DFT results

Compound; Space group; Functional; Result
BiPoI; P3m1, No. 156; r2SCAN+rVV10; "hole eff. mass (ab plane) 0.55 m_e; hole effective mass along the c axis 0.49 m_e"
Ag₂S₂O₇ (silver(I) disulfate); P1̄, No. 2; r2SCAN; "mh* (4° from c) 2.5 m_e; hole effective mass mh* at 36° from [010] 21 m_e; mh at 36° to the (100) plane normal 32 m_e"
NaBaAlS₃; Pnma, No. 62; r2SCAN; "hole effective mass along the c axis 0.31 m_e; hole effective mass along the b axis 2.8 m_e"
RbLiBeH₄; P2₁/m, No. 11; r2SCAN; "hole effective mass along the b axis 2.3 m_e; mh* (5° from c) 3.0 m_e; mh at 5° to the (100) plane normal 13 m_e"
Fr₂PtP₂; Cmcm, No. 63; r2SCAN+rVV10; "hole effective mass along the c axis 0.32 m_e; a-axis hole effective mass 12 m_e; hole effective mass along the b axis 37 m_e"
CaYCuSeS₂; Cmcm, No. 63; r2SCAN; "a-axis hole effective mass 0.62 m_e; hole effective mass along the c axis 1.0 m_e; hole effective mass along the b axis 11 m_e"
Er₂H₂I₃Cl; P3m1, No. 156; r2SCAN+rVV10; "hole eff. mass (ab plane) 1.0 m_e; hole effective mass along the c axis 3.1 m_e"
Ca₂ZnBi₂; Cmc2₁, No. 36; r2SCAN+rVV10; "hole effective mass along the c axis 0.12 m_e; hole effective mass along the b axis 0.33 m_e; a-axis hole effective mass 0.64 m_e"
LiP (lithium monophosphide); P2₁/c, No. 14; r2SCAN; "mh* (6° from c) 0.37 m_e; hole effective mass along the b axis 0.47 m_e; mh at 6° to the (100) plane normal 3.8 m_e"
CsRbUO₄; I4mm, No. 107; r2SCAN; "hole eff. mass (ab plane) 3.0 m_e; hole effective mass along the c axis 1.7 m_e"
Ba4Hf3S10; I4/mmm; r2SCAN+rVV10; "hole eff. mass (ab plane) 1.5 m_e; hole effective mass along the c axis 2.2 m_e"
C₉H₉CrNO₇; Cc, No. 9; r2SCAN+rVV10; "effective mass of holes at 6° to the ab-plane normal 21 m_e; valence-band hole effective mass at an angle of 6° to a 25 m_e"
Rb₂K₅Au₃O₂; I4/mmm, No. 139; r2SCAN; hole eff. mass (ab plane) 1.6 m_e
RbCuMgCl6; C2; r2SCAN+rVV10; "valence-band hole effective mass at an angle of 6° to a 5.4 m_e; hole effective mass along the b axis 6.1 m_e"
Li3Ra2TaN4; C2/c; r2SCAN; "m*h (∥ [101]) 0.92 m_e; hole effective mass at 2° from [101̄] 6.6 m_e; hole effective mass along the b axis 11 m_e"
La₂NICl₂; C2/m, No. 12; r2SCAN+rVV10; hole effective mass along the b axis 0.81 m_e